DFT results

Task: estimate the rev-vdW-DF2 result for BO adspecies on the Si termination of tetragonal MoSi2(112) (remark: this method missed its lab check).
Answer: E_form (ref. BH3(g), H2O(g), H2(g)) -1.66 eV

Q: What does PBEsol give for the surface vacancy on fcc Cu(331) (unreconstructed surface) (remark: not checked against measurements)?
A: The formation energy relative to the bulk is 0.31 eV.

Q: What does rev-vdW-DF2 give for atomic B on the mixed Co/Si-terminated CoSi(100) surface (remark: this method missed its lab check)?
A: The energy of formation from BH3(g) and H2(g) is 0.07 eV.

Q: What does rev-vdW-DF2 give for CH2C adsorbed on Ir(211) (remark: this method missed its lab check)?
A: The energy of formation from CH4(g) and H2(g) is 1.34 eV.